Computed values

1. In in place of one Pt atom 4.6 Å below the Pt(111) surface: rev-vdW-DF2 vertical position of In above the clean surface's outermost atoms -4.53 angstrom, Δr(In) relative to the lattice site 0.04 angstrom, distance from the indium atom to its nearest platinum neighbor 2.80 angstrom, Bader charge on In 1.04 e, max. host atom displacement 0.08 angstrom
2. hydroxylated α-cristobalite SiO$_{2}$(101) (4.9 OH/nm², single silanols), etch step (*O)Si(OH)3 + H2O(g) → *OH + Si(OH)4(g) (H2O breaking the last Si-O back bond, with a neighbouring group of the surface as the proton's relay; once the site has reacted with 2 H2O), simulation cell of 1.63 nm²: HSE06-D3(BJ)//r2SCAN+rVV10 computed pre-reaction bandgap of the thin slab with surface states 7.71 eV, E$_{HOMO}$ − E$_{vac}$ of the slab before reaction -9.18 eV, E$_{LUMO}$ − E$_{vac}$ of the slab before reaction -1.47 eV, computed E$_{g}$ of the thin slab at the TS, surface states included 6.78 eV, computed gap between the highest occupied and lowest unoccupied levels of the thin slab, surface states included, after the step and loss of any gaseous product 7.47 eV, highest occupied energy level of the slab relative to vacuum after the reaction step and removal of any gaseous product -8.73 eV